Simulation summary

[PET-OMat-S (machine-learned potential)] FeCo8 (C2/m): V/N = 11.0 Å^3/atom
[SOGGA] CuHg2GaTe4 (I-4), Zn substituting for Cu, 1 in 5 (remark: doubtful): substitution energy = -0.15 eV
[DFT-LDA] Ru9Ir (P-6m2), Au substituting for Ru (site 3 of 5), 2.78% Au (remark: doubtful: the average over energy may be far from the value at the Fermi level itself, and can even change the other way): density of states N(E) averaged over approximately EF ± 0.4 eV = 0.869 states/eV per atom
[DFT (PBEsol)] (11-20)-oriented trigonal MgCd2STe2 surface (P3m1), d_slab = 6.6 Å: ionization energy = 5.61 eV
[r2SCAN meta-GGA] monoclinic Ge2Si3C3 (Pm): density of states N(E) averaged over approximately EF ± 0.4 eV = 0.161 states/eV per atom
[r2SCAN meta-GGA] (100)-oriented orthorhombic Sc2Zn surface (Pnma), d_slab = 9.2 Å: theoretical Eg = 0.00 eV
[revTPSS] ScInAl2N4 (P3m1), (11-20) surface, 8.3 Å film (remark: doubtful: it includes the strain energy of another functional's geometry): surface formation energy = 1.41 J m⁻²
[HSE06 hybrid DFT] (100)-oriented tetragonal Fe3Al surface (I4/mmm), d_slab = 4.0 Å: theoretical Eg = 0.00 eV [measured: bulk Fe3Al (Fm-3m): band gap = 0 eV (metallic, no gap)]
[DFT-LDA] Nb2Si (I4/mcm), (101) surface, 9.8 Å film: workfunction = 4.16 eV
[MACE-MPA-0 (machine-learned potential)] tetragonal IrPtNi2Al4 (I4mm): V/N = 13.3 Å^3/atom
[HISS] FeCoSi (Pnma), (010) surface, 3.7 Å film (remark: doubtful): workfunction = 4.35 eV
[rVV10] monoclinic WSnS2Se2 (Cm), two-dimensional (2D) nanosheet, 1-layer: formation energy per atom = -0.19 eV/atom
[rev-vdW-DF2] rhombohedral Hf2V3Co (R-3m), Hf_V[0] defect, 24-atom host supercell: density of states N(E) averaged over approximately EF ± 0.4 eV = 1.039 states/eV per atom
[HSE06 hybrid DFT] tetragonal Ni5GeAs (P4/mmm), V_Ni[0] defect (10-fold site), supercell size: 28 atoms, reference: pure elements (remark: doubtful: it includes the strain energy of another functional's geometry): defect formation energy = 0.88 eV
[r2SCAN+D3(BJ)] BiAt (C2/m), Pb substituting for Bi (5-fold site), 1 in 12: substitution energy = -0.11 eV
[DFT (PBEsol)] PtAg2Hg2Cu3 (Pmmm): incompressibility = 142 GPa